First-principles data

We ran r2SCAN meta-GGA on crystalline HfC on an a-HfO2 substrate, interfacial oxygen 4.5 nm⁻² (remark: a learned potential made the glass; this method failed its lab check) and found that its metal gate effective work function is 3.553 eV.
When largely disordered Zn3Pt on an a-Al2O3 substrate, interfacial oxygen 2 nm⁻² is calculated with r2SCAN meta-GGA (remark: a learned potential made the glass; this method failed its lab check), the metal gate effective work function is 4.627 eV.
When largely disordered BeRe on amorphous Al2O3 with 4.5 O/nm² between them is calculated with r2SCAN meta-GGA (remark: a learned potential made the glass; this method failed its lab check), the metal gate effective work function is 4.472 eV.
We ran r2SCAN meta-GGA on crystalline Hf3TaC4 on an a-Al2O3 substrate, interfacial oxygen 4.5 nm⁻² (remark: a learned potential made the glass; this method failed its lab check) and found that its metal gate effective work function is 3.707 eV.